Calculated properties

Formula; Case; Functional; Remark; Energy of the crystal that it was cut from relative to the bulk monoclinic (P21/c) phase [meV per cation]
a free-standing (100) film of 10 cation layers cut from tetragonal (P42/nmc) HfO2; indexed on a 3.6 × 3.6 × 5.2 Å cell, bare; r2SCAN on r2SCAN+rVV10 geometries; not checked against measurements; 147.5